HSE06 hybrid DFT predicts that K3RbCdP2 (space group R3m) has a calculated VBM–CBM gap of 1.44 eV.

HSE06 hybrid DFT gives CaMgPH (space group R-3m) a calculated VBM–CBM gap of 2.02 eV.

Experimentally, SbNbO4 (Pna21) has a band gap of 3.1 eV (powder). HSE06 hybrid DFT gives SbNbO4 (space group Cmc21) a calculated VBM–CBM gap of 3.32 eV.

rVV10 predicts that HfPtS2Se2 (space group Cm) has a calculated VBM–CBM gap of 0.32 eV.

DFT-LDA gives C2H2Cl4 (space group P21/c) a calculated VBM–CBM gap of 4.92 eV.

HSE06 hybrid DFT gives Pt2PbGa2 (space group P63/mmc) a calculated VBM–CBM gap of 0.00 eV.

vdW-DF2 predicts that Ti2PSn (space group P63/mmc) has a calculated VBM–CBM gap of 0.00 eV.

revTPSS predicts that TaWAl6 (space group C2/m) has a calculated VBM–CBM gap of 0.00 eV.

HSE06 hybrid DFT predicts that HgB2GeO6 (space group R-3) has a calculated VBM–CBM gap of 3.91 eV.

TM gives MnN (space group I4/mmm) (+2% biaxial strain in the (001) plane) a calculated VBM–CBM gap of 0.00 eV.

GGA-PBEsol gives AuPd4 (space group R-3m) a calculated VBM–CBM gap of 0.00 eV.

HSE12 predicts that KAgO2 (space group Pmmm) (-1% (001) biaxial strain) has a calculated VBM–CBM gap of 2.85 eV.

HSE06 hybrid DFT gives trizinc diantimonide (space group R-3c) a calculated VBM–CBM gap of 0.00 eV.

HSE06 hybrid DFT gives AuCu (space group Pm-3m) (+2.4% (001) biaxial strain) a calculated VBM–CBM gap of 0.00 eV.

GGA-PBEsol predicts that VCoNiSi3 (space group R3m) ([1-100] axis strained uniaxially by +2.25%) has a calculated VBM–CBM gap of 0.00 eV.

MS-PBEl gives CoAl6 (space group R-3m) (opposite spins on successive (0001) layers) a calculated VBM–CBM gap of 0.00 eV.